Relaxed structures from a DFT study of B on In's site in InAl3As4 (P-43m)

They can include metastable forms and reference structures, such as a clean host or a free molecule. Learned potentials proposed many of the starting structures, and made any amorphous part.

A periodic cell (Al18As24BIn5), relaxed in r2SCAN with forces of up to 0.15 eV/Å left:
48
Lattice="-5.7807 -5.7807 5.7807 -5.7807 5.7807 5.7807 -5.7807 0 -11.5614" pbc="T T T"
Al -8.59 0.042 -8.734
As -7.331 1.564 -7.254
Al -8.747 -2.964 -5.824
In -5.819 0.001 -5.754
Al -8.751 2.986 -5.761
As -10.303 -4.509 -4.534
As -7.346 -1.565 -4.291
As -10.055 1.504 -4.279
As -13.108 -1.484 -4.232
Al -11.594 -2.971 -2.972
Al -11.54 2.99 -2.984
Al -8.675 -0.019 -2.892
Al -5.767 2.878 -2.883
Al -2.811 -0.01 -2.802
As -7.321 -4.307 -1.56
As -10.058 -1.583 -1.564
As -13.052 1.57 -1.584
As -4.295 -1.494 -1.501
As -7.282 1.483 -1.49
As -10.065 4.301 -1.502
As -16.078 -1.239 -1.26
In -11.557 -0.002 -0.086
Al -8.669 -2.927 -0.001
Al -8.669 2.896 -0.003
In -5.777 -0.002 0.076
As -1.26 -1.237 1.252
As -13.042 -1.491 1.489
As -10.057 1.484 1.485
As -7.275 4.302 1.496
As -10.021 -4.307 1.554
As -7.278 -1.579 1.557
As -4.289 1.57 1.582
Al -14.527 -0.012 2.796
Al -8.666 -0.02 2.887
Al -11.575 2.876 2.877
Al -5.746 -2.972 2.963
Al -5.801 2.991 2.979
As -4.23 -1.485 4.222
As -9.994 -1.567 4.287
As -7.285 1.502 4.274
As -7.036 -4.509 4.53
In -11.522 0 5.745
B -5.781 -5.767 5.779
Al -8.593 -2.967 5.82
In -5.777 -0.013 5.776
Al -8.588 2.985 5.754
As -10.008 1.561 7.246
Al -8.748 0.041 8.726

A periodic cell (Al18As24BIn5, charge +2), relaxed in r2SCAN with forces of up to 0.11 eV/Å left:
48
Lattice="-5.7807 -5.7807 5.7807 -5.7807 5.7807 5.7807 -5.7807 0 -11.5614" pbc="T T T"
As -6.67 -0.855 -10.053
Al -8.599 0.186 -8.69
As -7.369 1.604 -7.146
Al -8.396 -2.617 -6.121
In -11.552 -0.006 -5.734
In -5.776 0.042 -5.738
Al -8.769 3.031 -5.716
As -10.648 -4.843 -4.268
As -7.325 -1.526 -4.27
As -10.037 1.515 -4.274
Al -11.695 -2.957 -2.891
Al -8.697 -0.007 -2.871
Al -5.779 2.868 -2.874
Al -11.411 2.998 -2.928
Al -2.808 -0.012 -2.845
As -7.344 -4.304 -1.565
As -10.073 -1.595 -1.578
As -12.997 1.535 -1.643
As -4.335 -1.469 -1.546
As -7.285 1.469 -1.485
As -10.023 4.259 -1.384
In -11.541 -0.027 -0.057
Al -8.69 -2.933 -0.014
In -5.798 -0.008 0.084
Al -8.641 2.839 0.052
As -7.29 -1.59 1.523
As -13.047 -1.487 1.514
As -10.053 1.454 1.504
As -4.296 1.586 1.54
As -7.283 4.274 1.513
As -10.017 -4.288 1.568
Al -11.587 2.835 2.85
Al -5.78 -2.957 2.918
Al -14.51 -0.101 2.887
Al -8.677 -0.071 2.866
Al -5.776 3.007 2.951
As -4.268 -1.433 4.161
As -7.231 1.454 4.225
As -10.001 -1.579 4.28
As -7.058 -4.485 4.459
Al -8.948 2.604 5.439
In -11.588 -0.062 5.706
Al -8.601 -2.964 5.789
As -7.33 -1.502 7.307
As -10.075 1.499 7.253
Al -8.734 0.019 8.681
As -10.27 -1.234 10.254
B -11.562 0.034 11.352

A periodic cell (Al18As24BIn5, charge -2), relaxed in r2SCAN with forces of up to 0.21 eV/Å left:
48
Lattice="-5.7807 -5.7807 5.7807 -5.7807 5.7807 5.7807 -5.7807 0 -11.5614" pbc="T T T"
Al -8.559 0.009 -8.744
As -9.973 -1.501 -7.328
As -7.318 1.6 -7.273
In -5.805 0.055 -5.785
Al -8.759 2.995 -5.772
Al -8.725 -2.93 -5.714
As -10.237 -4.406 -4.454
As -7.285 -1.496 -4.278
As -10.069 1.507 -4.284
As -13.101 -1.5 -4.2
Al -11.566 2.994 -2.977
Al -11.487 -2.932 -2.938
Al -5.793 -2.896 -2.895
Al -8.666 0.015 -2.888
Al -2.824 -0.054 -2.82
As -13.083 1.593 -1.554
As -7.281 -4.281 -1.507
As -10.038 -1.505 -1.501
As -4.3 -1.515 -1.506
As -7.28 1.505 -1.488
As -10.063 4.324 -1.527
In -11.591 0.036 -0.062
Al -8.66 -2.9 0.016
Al -8.701 2.9 -0.021
In -5.769 -0.023 0.053
As -10.028 -4.283 1.539
As -13.083 -1.454 1.512
As -10.063 1.486 1.501
As -4.269 1.513 1.544
As -7.293 4.265 1.48
As -7.256 -1.574 1.573
Al -14.527 0.12 2.819
Al -11.56 -2.88 2.879
Al -8.663 -0.041 2.9
Al -5.811 2.942 2.937
Al -5.75 -2.982 3.008
As -9.998 -1.575 4.306
As -7.293 1.477 4.269
As -4.578 4.446 4.446
As -7.113 -4.578 4.454
B -6.294 5.263 5.277
Al -8.615 2.95 5.75
Al -8.561 -2.979 5.814
In -5.793 -0.058 5.761
In -11.527 -0.03 5.779
As -7.117 4.451 6.996
As -10.036 1.514 7.274
Al -8.765 0.004 8.761

A periodic cell (Al36As48BIn11), relaxed in r2SCAN:
96
Lattice="5.7807 11.5614 5.7807 5.7807 5.7807 -11.5614 -5.7807 11.5614 -5.7807" pbc="T T T"
Al 0.024 14.534 -14.534
As 1.506 15.843 -13.064
B 5.78 5.788 -11.56
In -0.007 11.573 -11.56
Al 2.893 14.458 -11.558
In 0.006 17.361 -11.565
Al 2.891 20.228 -11.578
Al 2.969 8.598 -11.536
As 4.277 10.071 -10.058
As -1.498 15.849 -10.065
As 4.273 15.855 -10.053
As 4.284 21.611 -10.064
As 1.504 13.081 -10.046
As 1.518 18.858 -10.049
Al 2.973 5.807 -8.753
Al 5.764 8.597 -8.759
Al -0.023 8.691 -8.659
Al 2.891 11.567 -8.665
Al 0 14.473 -8.661
Al 5.786 14.467 -8.675
Al 2.887 17.35 -8.65
Al 0.012 20.246 -8.669
Al 5.797 20.235 -8.66
Al 2.907 23.136 -8.684
Al -2.973 11.588 -8.59
As 4.273 7.302 -7.293
As 7.273 10 -7.343
As 1.498 10.069 -7.282
As -1.511 13.083 -7.289
As 4.275 13.09 -7.291
As 1.491 15.863 -7.251
As 7.283 15.852 -7.281
As 4.264 18.875 -7.274
As 1.514 21.637 -7.285
As 7.326 21.576 -7.252
As 4.3 24.681 -7.346
Al 2.905 2.911 -5.805
In 0.002 5.792 -5.786
Al 2.901 8.693 -5.782
Al -2.971 8.752 -5.757
In -0.002 11.581 -5.777
In 5.827 11.581 -5.821
Al -2.978 14.377 -5.798
Al 2.893 14.466 -5.769
Al 8.757 14.539 -5.803
In 5.781 17.364 -5.774
Al 2.872 20.246 -5.753
In -0.038 17.361 -5.734
As -4.519 12.832 -4.519
As 10.303 16.086 -4.522
As 1.519 7.3 -4.277
As -1.502 10.064 -4.278
As 4.312 10.083 -4.292
As 1.513 13.079 -4.263
As 7.353 13.12 -4.303
As -1.562 15.783 -4.29
As 4.277 15.857 -4.267
As 7.279 18.869 -4.259
As 1.476 18.9 -4.207
As 4.217 21.655 -4.229
Al -2.969 11.546 -2.97
Al -2.879 5.758 -2.881
Al 2.9 5.786 -2.891
Al 0.004 8.678 -2.891
Al 2.912 11.569 -2.895
Al -0.018 14.448 -2.891
Al 5.807 14.466 -2.908
Al -2.898 17.32 -2.897
Al 2.879 17.355 -2.873
Al 0.026 2.816 -2.812
Al -0.022 20.322 -2.804
As -1.554 13.052 -1.555
As 7.332 15.874 -1.564
As 1.506 4.29 -1.505
As -1.511 7.297 -1.513
As 4.272 7.309 -1.505
As 1.509 10.075 -1.51
As 4.286 13.094 -1.516
As 1.498 15.83 -1.498
As -1.518 18.845 -1.519
As 4.218 18.901 -1.482
As 1.261 21.866 -1.259
In 0.002 5.797 0
Al 2.886 8.686 0.005
In 0.001 11.583 0.001
In 5.785 11.582 0
Al 2.9 14.454 0.017
In -0.001 17.355 -0.001
As 1.514 7.294 1.514
As 4.279 10.071 1.502
As 7.303 13.089 1.495
As 4.31 15.793 1.545
As 1.516 18.84 1.516
As 1.553 13.061 1.555
Al 2.97 11.553 2.971
As 4.518 12.837 4.519

A periodic cell (Al18As24BIn5), relaxed in HSE06:
48
Lattice="-5.7807 -5.7807 5.7807 -5.7807 5.7807 5.7807 -5.7807 0 -11.5614" pbc="T T T"
Al -8.595 0.04 -8.731
As -7.324 1.553 -7.249
Al -8.752 -2.966 -5.822
In -5.813 0 -5.755
Al -8.753 2.984 -5.769
As -10.306 -4.507 -4.529
As -7.337 -1.565 -4.301
As -10.053 1.504 -4.278
As -13.095 -1.479 -4.238
Al -11.592 -2.97 -2.966
Al -11.55 2.988 -2.988
Al -8.668 -0.022 -2.893
Al -5.771 2.877 -2.884
Al -2.813 -0.007 -2.806
As -7.311 -4.308 -1.555
As -10.061 -1.574 -1.558
As -13.05 1.563 -1.575
As -4.29 -1.493 -1.494
As -7.282 1.482 -1.482
As -10.073 4.298 -1.507
As -16.079 -1.234 -1.261
In -11.562 -0.006 -0.081
Al -8.67 -2.927 -0.004
Al -8.67 2.903 0
In -5.777 -0.006 0.072
As -1.262 -1.23 1.253
As -10.027 -4.308 1.548
As -13.05 -1.491 1.489
As -10.06 1.48 1.479
As -7.264 4.301 1.5
As -7.277 -1.576 1.552
As -4.288 1.563 1.566
Al -14.529 -0.006 2.8
Al -8.669 -0.022 2.887
Al -11.57 2.879 2.877
Al -5.748 -2.97 2.963
Al -5.789 2.986 2.98
As -4.239 -1.481 4.233
As -10.001 -1.567 4.291
As -7.286 1.505 4.272
As -7.038 -4.508 4.525
In -11.522 -0.001 5.745
B -5.782 -5.762 5.779
Al -8.587 -2.963 5.817
In -5.778 -0.003 5.775
Al -8.587 2.983 5.764
As -10.015 1.553 7.246
Al -8.744 0.038 8.725

A periodic cell (Al18As24BIn5, charge +2), relaxed in HSE06:
48
Lattice="-5.7807 -5.7807 5.7807 -5.7807 5.7807 5.7807 -5.7807 0 -11.5614" pbc="T T T"
As -6.66 -0.844 -10.037
Al -8.6 0.194 -8.694
As -7.372 1.603 -7.136
Al -8.385 -2.6 -6.133
In -11.552 -0.009 -5.734
In -5.778 0.046 -5.739
Al -8.772 3.037 -5.713
As -10.655 -4.85 -4.254
As -7.321 -1.518 -4.266
As -10.039 1.508 -4.283
Al -11.704 -2.959 -2.89
Al -8.702 -0.005 -2.865
Al -2.803 -0.008 -2.85
Al -5.779 2.87 -2.875
Al -11.405 2.997 -2.931
As -7.345 -4.316 -1.567
As -10.079 -1.601 -1.574
As -12.99 1.535 -1.644
As -4.343 -1.455 -1.549
As -7.276 1.464 -1.481
As -10.028 4.257 -1.373
In -11.541 -0.026 -0.064
Al -8.684 -2.936 -0.015
In -5.798 -0.009 0.085
Al -8.643 2.831 0.055
As -7.287 -1.588 1.525
As -13.038 -1.48 1.506
As -10.061 1.441 1.503
As -4.301 1.584 1.528
As -7.277 4.277 1.502
As -10.022 -4.29 1.561
Al -5.78 -2.96 2.92
Al -14.515 -0.111 2.887
Al -8.677 -0.072 2.872
Al -11.587 2.831 2.853
Al -5.772 3.01 2.947
As -4.273 -1.42 4.159
As -7.222 1.45 4.224
As -10.009 -1.576 4.287
As -7.056 -4.488 4.463
Al -8.962 2.593 5.422
In -11.585 -0.056 5.707
Al -8.599 -2.963 5.786
As -7.328 -1.497 7.3
As -10.074 1.493 7.255
Al -8.734 0.015 8.687
As -10.274 -1.234 10.257
B -11.56 0.035 11.359

A periodic cell (Al18As24BIn5, charge -2), relaxed in HSE06 with forces of up to 0.17 eV/Å left:
48
Lattice="-5.7807 -5.7807 5.7807 -5.7807 5.7807 5.7807 -5.7807 0 -11.5614" pbc="T T T"
Al -8.569 0.008 -8.746
As -9.967 -1.511 -7.312
As -7.314 1.6 -7.284
In -5.799 0.071 -5.786
Al -8.753 2.991 -5.769
Al -8.731 -2.944 -5.694
As -10.267 -4.422 -4.478
As -7.28 -1.483 -4.293
As -10.077 1.497 -4.293
As -13.09 -1.508 -4.198
Al -11.562 2.991 -2.975
Al -11.472 -2.941 -2.944
Al -5.807 -2.897 -2.893
Al -8.665 0.019 -2.889
Al -2.808 -0.057 -2.813
As -13.093 1.596 -1.552
As -7.279 -4.304 -1.497
As -10.049 -1.491 -1.497
As -4.303 -1.516 -1.511
As -7.272 1.503 -1.481
As -10.064 4.344 -1.53
In -11.595 0.05 -0.058
Al -8.662 -2.9 0.009
Al -8.714 2.897 -0.026
In -5.764 -0.027 0.053
As -10.014 -4.291 1.539
As -13.084 -1.436 1.511
As -10.066 1.483 1.511
As -4.279 1.518 1.541
As -7.292 4.259 1.466
As -7.257 -1.575 1.568
Al -14.543 0.141 2.802
Al -11.563 -2.888 2.863
Al -8.664 -0.047 2.909
Al -5.81 2.956 2.945
Al -5.747 -2.981 3.009
As -10.014 -1.584 4.308
As -7.289 1.48 4.27
As -7.099 -4.575 4.465
As -4.57 4.448 4.461
B -6.303 5.248 5.269
Al -8.608 2.961 5.749
Al -8.56 -2.98 5.813
In -5.795 -0.065 5.757
In -11.515 -0.026 5.792
As -7.109 4.456 7.005
As -10.023 1.52 7.277
Al -8.764 -0.003 8.761

A periodic cell (Al18As24BIn5), relaxed in DD-RSH-CAM:
48
Lattice="-5.7807 -5.7807 5.7807 -5.7807 5.7807 5.7807 -5.7807 0 -11.5614" pbc="T T T"
Al -8.59 0.042 -8.734
As -7.331 1.564 -7.254
Al -8.747 -2.964 -5.824
In -5.819 0.001 -5.754
Al -8.751 2.986 -5.761
As -10.303 -4.509 -4.534
As -7.346 -1.565 -4.291
As -10.055 1.504 -4.279
As -13.108 -1.484 -4.232
Al -11.594 -2.971 -2.972
Al -11.54 2.99 -2.984
Al -8.675 -0.019 -2.892
Al -5.767 2.878 -2.883
Al -2.811 -0.01 -2.802
As -7.321 -4.307 -1.56
As -10.058 -1.583 -1.564
As -13.052 1.57 -1.584
As -4.295 -1.494 -1.501
As -7.282 1.483 -1.49
As -10.065 4.301 -1.502
As -16.078 -1.239 -1.26
In -11.557 -0.002 -0.086
Al -8.669 -2.927 -0.001
Al -8.669 2.896 -0.003
In -5.777 -0.002 0.076
As -1.26 -1.237 1.252
As -13.042 -1.491 1.489
As -10.057 1.484 1.485
As -7.275 4.302 1.496
As -10.021 -4.307 1.554
As -7.278 -1.579 1.557
As -4.289 1.57 1.582
Al -14.527 -0.012 2.796
Al -8.666 -0.02 2.887
Al -11.575 2.876 2.877
Al -5.746 -2.972 2.963
Al -5.801 2.991 2.979
As -4.23 -1.485 4.222
As -9.994 -1.567 4.287
As -7.285 1.502 4.274
As -7.036 -4.509 4.53
In -11.522 0 5.745
B -5.781 -5.767 5.779
Al -8.593 -2.967 5.82
In -5.777 -0.013 5.776
Al -8.588 2.985 5.754
As -10.008 1.561 7.246
Al -8.748 0.041 8.726

A periodic cell (Al18As24BIn5, charge +2), relaxed in DD-RSH-CAM:
48
Lattice="-5.7807 -5.7807 5.7807 -5.7807 5.7807 5.7807 -5.7807 0 -11.5614" pbc="T T T"
As -6.662 -0.846 -10.042
Al -8.598 0.191 -8.697
As -7.377 1.607 -7.139
Al -8.396 -2.611 -6.125
In -11.552 -0.011 -5.734
In -5.78 0.046 -5.738
Al -8.773 3.039 -5.713
As -10.654 -4.848 -4.259
As -7.328 -1.525 -4.263
As -10.036 1.511 -4.28
Al -11.702 -2.962 -2.893
Al -8.703 -0.005 -2.865
Al -5.779 2.87 -2.875
Al -11.408 2.999 -2.935
Al -2.8 -0.007 -2.848
As -7.349 -4.312 -1.572
As -10.075 -1.606 -1.579
As -4.339 -1.456 -1.551
As -12.994 1.539 -1.649
As -7.279 1.466 -1.484
As -10.026 4.254 -1.377
In -11.541 -0.025 -0.066
Al -8.684 -2.936 -0.015
In -5.798 -0.01 0.088
Al -8.643 2.83 0.055
As -7.29 -1.593 1.529
As -13.04 -1.482 1.509
As -10.058 1.444 1.507
As -4.298 1.589 1.533
As -7.28 4.274 1.506
As -10.017 -4.287 1.566
Al -5.78 -2.962 2.922
Al -14.517 -0.108 2.884
Al -8.676 -0.072 2.874
Al -11.586 2.832 2.853
Al -5.771 3.012 2.949
As -4.27 -1.424 4.154
As -7.222 1.454 4.222
As -10.004 -1.58 4.285
As -7.057 -4.487 4.463
Al -8.951 2.604 5.431
In -11.584 -0.055 5.707
Al -8.597 -2.964 5.786
As -7.333 -1.501 7.305
As -10.068 1.499 7.259
Al -8.735 0.014 8.688
As -10.272 -1.234 10.257
B -11.56 0.035 11.354

A periodic cell (Al18As24BIn5, charge -2), relaxed in DD-RSH-CAM:
48
Lattice="-5.7807 -5.7807 5.7807 -5.7807 5.7807 5.7807 -5.7807 0 -11.5614" pbc="T T T"
Al -8.568 0.008 -8.746
As -9.961 -1.514 -7.316
As -7.318 1.605 -7.287
In -5.801 0.073 -5.786
Al -8.754 2.991 -5.767
Al -8.734 -2.948 -5.694
As -10.275 -4.428 -4.485
As -7.284 -1.488 -4.291
As -10.075 1.498 -4.291
As -13.094 -1.511 -4.193
Al -11.561 2.991 -2.976
Al -11.472 -2.943 -2.946
Al -5.807 -2.898 -2.893
Al -8.664 0.019 -2.889
Al -2.808 -0.054 -2.814
As -13.097 1.601 -1.557
As -7.284 -4.302 -1.502
As -10.047 -1.496 -1.502
As -4.299 -1.518 -1.514
As -7.275 1.506 -1.483
As -10.062 4.343 -1.534
In -11.595 0.052 -0.061
Al -8.661 -2.901 0.008
Al -8.715 2.896 -0.026
In -5.765 -0.027 0.055
As -10.011 -4.288 1.542
As -13.088 -1.437 1.514
As -10.064 1.485 1.514
As -4.274 1.522 1.545
As -7.296 4.257 1.47
As -7.26 -1.58 1.573
Al -14.546 0.142 2.799
Al -11.564 -2.887 2.863
Al -8.664 -0.047 2.91
Al -5.807 2.956 2.944
Al -5.746 -2.98 3.011
As -10.01 -1.589 4.304
As -7.291 1.485 4.267
As -7.097 -4.573 4.467
As -4.568 4.449 4.463
B -6.296 5.253 5.275
Al -8.559 -2.98 5.814
In -5.795 -0.067 5.757
In -11.514 -0.026 5.79
Al -8.608 2.962 5.752
As -7.106 4.457 7.007
As -10.02 1.524 7.28
Al -8.765 -0.003 8.762
